Calculated properties

Mo(PF3)5 adsorbed on O-precovered Mo(110) with 6.8 O atoms per nm², periodic surface cell of 1.75 square nanometres | r2SCAN+rVV10//rev-vdW-DF2 (remark: the same calculation in rev-vdW-DF2 missed its lab check on clean surfaces; a bond is so stretched that an adsorbate may be little more than its pieces) | energy of formation from Mo(s), HF(g), PH3(g) and H2(g): -11.85 eV
β-Si3N4(0001) with 6.0 NH2 and 6.0 NH per nm², etch step (*N)2(*NH)SiF + HF(g) → (*N)2SiF2···*NH2 (HF adding across the Si-N back bond (to *NH)), 1.50 nm² cell | ωB97M-V//r2SCAN+rVV10 with a CCSD(T) cluster correction (remark: r2SCAN+rVV10 missed its lab check on barriers) | E(TS) − E(adsorbed state): 1.46 eV | saddle-point energy relative to the separated reactants: 0.82 eV | energy barrier for the back reaction: 0.50 eV
hexagonal La2O3 in P-3m1, Ir on La's site | r2SCAN meta-GGA (remark: this charge state isn't settled) | Bader charge on Ir for defect charge state q = +6: 2.30 e
diamond-cubic Ge in Fd-3m, Al on Ge's site next to S on Ge's site, net spin 0 μB at charge +1 and 1 μB at charge 0 | HSE06 hybrid DFT (remark: depends on the cell's size; such energies were too low in their lab check) | vertical emission energy for radiative electron capture at charge state +1: 0.21 eV | vertical excitation energy from the defect level to the CBM, initial charge state 0: 0.29 eV | vertical photoluminescence energy for hole capture at charge 0: 0.50 eV | vertical valence-band-to-defect transition energy, initial charge +1: 0.58 eV
bare In0.5Ga0.5As(110), etch step *InF2 + HF(g) → *InF2-F + H (on 1 As), where F is shared with Ga (HF splitting its H-F bond; once the site has reacted with 2 HF), 1.46 nm² cell | r2SCAN+rVV10 (remark: not checked against measurements; the alloy is an ordered stand-in) | ΔE from the separated reactants to the product: -0.80 eV
Cl segregated to the Σ17 (530)[001] symmetrical tilt grain boundary in body-centered cubic W, sitting substitutionally on W positions, solute excess counted as 3.42 solute atoms per nm² | r2SCAN meta-GGA (remark: the solute changed the boundary's structure) | nearest-neighbor Cl-W distance (shortest): 2.42 Å | Bader charge qB of the Cl impurity: -0.85 e | change in grain boundary normal expansion with respect to the clean boundary: 0.03 Å
combined attack of HF and H3O⁺ on a SiH(GeH3)2-OH cluster representing SiGe with Si–O bond rupture in aqueous medium, associative reaction path, 1 M etchant as a preformed complex, 3 added explicit waters | PBE0-D3(BJ)/SMD//B3LYP-D4 (remark: this method missed its lab check) | ΔG of the reactant complex vs. separated reactants (25 °C): 12.5 kJ mol⁻¹ | G_rel of the 1st TS (Si–F formation with 3-fold H transfer, 25 °C, separated reactants as reference): 47.6 kJ mol⁻¹ | relative Gibbs energy of the intermediate adduct (25 °C, separated reactants taken as zero): 22.6 kJ mol⁻¹ | ΔG of the product complex vs. separated reactants (25 °C): 8.5 kJ mol⁻¹
Al in Fm-3m, Br trapped at a vacancy, Br next to 12 Al, including the vacancy's formation, Br taken from HBr with release of H2 | PBEsol on rescaled r2SCAN geometries (remark: not checked against measurements) | dissolution energy neglecting zero-point vibrations: 1.99 eV | zero-point-corrected dissolution energy (zero-point term from r²SCAN): 1.98 eV
α-GaN, iron at the gallium position neighboring oxygen at the nitrogen position, charge 0, spin 2, about Cs symmetry, nucleus: Ga with 4 N at 1.91 to 1.97 Å, 3.18 Å from the atom with the most spin, mean of 2 alike | PBEsol on HSE06 geometries (remark: the isotropic part lacks core polarization) | A_iso(⁶⁹Ga): 8.01 MHz | anisotropic part (A∥ − a_iso)/2 of the ⁶⁹Ga hyperfine interaction: 0.76 MHz
a-In–Ga–Zn–O with cation ratio In:Ga:Zn = 3:1:1, O atom (bonded to 3 In and 1 Ga; 2.47 Å from the defect) at an O vacancy with one H 2.8 Å away (charge -1; as H on metal; the missing O was bonded to 3 In; the metals nearest to the vacant site are In at 1.6 Å, In at 1.8 Å, In at 2.3 Å, In at 3.2 Å and Ga at 3.6 Å) | r2SCAN meta-GGA (remark: such values missed their lab check; a learned potential made the glass; it may ionize in a larger cell; metals trap two of the electrons, and in HSE06 such forms are almost never as stable as charge +1) | ¹⁷O C_Q: -2.13 MHz | asymmetry parameter of the nuclear quadrupole interaction: 0.14
a-In–Ga–Zn–O with cation ratio In:Ga:Zn = 3:2:1, O atom (bonded to 2 In and 1 Ga; to 2 In and 2 Ga without the defect; 3.67 Å from the defect) at interstitial H (charge +1; as a hydroxyl; nearest metals Ga at 2.3 Å, Zn at 2.5 Å, Ga at 2.7 Å, In at 2.7 Å and Ga at 3.0 Å) | HSE06 on r2SCAN geometries (remark: such values missed their lab check; a learned potential made the glass) | ¹⁷O C_Q: 4.47 MHz
w-AlN, boron at the aluminum position neighboring magnesium at the aluminum position, charge -1, atom: B with 4 N at 1.59 to 1.73 Å, part of the defect | PBEsol ΔSCF on r2SCAN geometries (remark: such values missed their lab check, which had only other elements) | ΔEB(B 1s) relative to B_Al (q = 0): -0.60 eV
3C-SiC, manganese at the silicon position, 3C, q=+1, S=1, ≈Td | PBEsol on HSE06 geometries (remark: may be spin-contaminated) | summed spin population Σρ(C): -0.20 electrons | summed spin population Σρ(Mn): 2.04 electrons | summed spin population Σρ(Si): 0.16 electrons
ScF3(100) at its fivefold site, ligand transfer F* + SiHCl(CH3)2 → Cl* + SiHF(CH3)2, which hands Cl to a top Sc atom (originally bonded to 5 F), 1.62 nm² cell | ωB97M-V//r2SCAN+rVV10 (remark: not checked against measurements) | reactant adsorption energy before reaction (negative means binding): -1.03 eV | ΔE (separated reactants → separated products): -0.39 eV | ΔE from separated reactants to adsorbed products, prior to desorption: -1.10 eV | desorption energy of the volatile product: 0.71 eV
monoclinic HfO2 in P21/c, C on O's site next to Ta on Hf's site, charge -1, on the O site with 4 Hf at 2.14 to 2.25 Å | r2SCAN meta-GGA (remark: such values missed their lab check) | initial-state O 1s core-level shift (CLS, binding-energy scale) from the perfect lattice for one atom in the shell 2.3 Å from the defect center, ranked 3rd of the shell's 3 site classes by decreasing value: -0.24 eV | O 1s BE shift vs. defect-free bulk in the initial-state approximation (single atom 2.3 Å from the defect centre, 2nd highest in value of 3 environments at this distance): -0.14 eV | initial-state ΔEB(O 1s), defective minus perfect crystal, for a single atom 2.3 Å from the defect centre (highest signed value of 3 site types there): 0.01 eV | initial-state chemical shift of the oxygen 1s binding energy for one atom 2.6 Å from the centre of the defect, referenced to the perfect lattice: 0.04 eV | initial-state chemical shift of the oxygen 1s binding energy for one atom 2.7 Å from the centre of the defect, referenced to the perfect lattice: -0.08 eV | ΔEB(O 1s) relative to the perfect crystal (initial state, mean of 2 atoms 3.2 Å from the defect centre): -0.23 eV
cubic BN, vacancy on the nitrogen sublattice, total spin moment of 0 μB in the +1 charge state and 1 μB in the 0 charge state | HSE06 hybrid DFT (remark: the carrier changes its orbital on the way; from an extrapolated curve; such barriers missed their lab check, and real ones can be far lower) | electron capture barrier Eb (classical, CCD, initial charge state q = +1): 0.05 eV
gaseous RuI(CO)4, name: tetracarbonyliodoruthenium | G0W0@ωB97X-D3(BJ)//ωB97X-D3(BJ) (remark: not checked against measurements) | binding energy of the occupied level numbered 1 from the HOMO, degenerate sets counted once: 7.7 eV | binding energy of the occupied level numbered 2 from the HOMO, degenerate sets counted once: 8.8 eV | binding energy of the occupied level numbered 3 from the HOMO, degenerate sets counted once: 9.2 eV | binding energy of the occupied level numbered 4 from the HOMO, degenerate sets counted once: 9.9 eV | binding energy of the occupied level numbered 5 from the HOMO, degenerate sets counted once: 10.2 eV | binding energy of the occupied level numbered 6 from the HOMO, degenerate sets counted once: 10.4 eV
interstitial O atom close to the interface between SiO2 and 4H-SiC(1-100), 5.5 Å deep in the 4H-SiC at interface 2, 0 charge state bonded to 1 C + 1 Si, -2 charge state bonded to 4 Si | HISS (remark: one site in one model; its depth differs with its charge; the same calculation in HSE06 missed its lab check) | (0/-2) charge transition level above the VBM of 4H-SiC: 2.97 eV
zircon (ZrSiO4), phosphorus at the silicon position neighboring a vacancy on the zirconium sublattice, charge -1, C1 symmetry, atom: the defect's P, with 4 O as neighbours | r2SCAN meta-GGA | on-site force constant along the stiffest axis (all other atoms fixed): 75.7 eV/Å² | on-site force constant along the intermediate principal axis (all other atoms fixed): 63.4 eV/Å² | on-site force constant along the softest direction (all other atoms fixed): 46.5 eV/Å²
cluster of 3 Bi atoms on the bare TaC(100) surface, most stable structure located, not reacted with the substrate | r2SCAN+rVV10 (remark: this method missed its lab check) | cluster binding energy per atom vs. separated adatoms on the surface (positive = bound): -0.24 eV | binding energy of one atom to the rest of the adsorbed cluster, relative to an isolated adatom (positive if bound): -0.39 eV | per-atom atomization energy of the supported cluster, to free atoms and the bare surface: 2.68 eV
a shorted capacitor of polar (Pca21) ZrO2 (111) between Ru(0001) electrodes, 8 cation planes thick, hcp Ru strained to fit the film, abrupt single-domain model, polarization counted from cubic fluorite | PBEsol with a finer k-mesh on r2SCAN+rVV10 geometries (remark: the same calculation in r2SCAN+rVV10 missed its lab check; includes any change in the interface's bonding) | switching-induced shift of the electron injection barrier (P away from minus toward the electrode): -0.22 eV
Os in P63/mmc, hexagonal, Ni dissolved | RPBE on r2SCAN geometries (remark: the same calculation in r2SCAN missed its lab check on differences between solutes) | equilibrium vacancy-mechanism diffusion activation energy Q, measured from its lowest-energy site: 5.52 eV
alpha-Al2O3 in R-3c, rhombohedral, molybdenum at the aluminum position, total spin moment of 2 μB in the -1 charge state and 1 μB in the -2 charge state | r2SCAN meta-GGA (remark: such values missed their lab check) | E(q = -1, Req of q = -2) − E(q = -1, Req of q = -1): 1.21 eV | S (q = -1, from the q = -2 geometry): 19 | effective harmonic phonon energy of the q = -1 potential energy curve in the -1/-2 configuration coordinate diagram: 54 meV | effective harmonic phonon energy of the q = -2 potential energy curve in the -1/-2 configuration coordinate diagram: 51 meV | FWHM at 0 K of the luminescence from hole capture by a centre of charge -2: 0.70 eV
first transition state in the aqueous cleavage of the In-O bond of In(OH)2(H2O)-OSn(OH)3 (a cluster model of an oxide of In, Ga, Zn or Sn, such as IGZO or ITO) by HF, 3 further explicit waters, etchant at 1 mol/L, a path on which the metal first binds the new group; at this point: In-F forms and 2 H transfers | B3LYP-D4/C-PCM | distance between the central In and the leaving O: 2.174 Å | unsigned wavenumber of the imaginary mode: 109 1/cm | forming In–F bond distance: 2.755 Å | entering group–reaction centre–leaving group angle: 70 °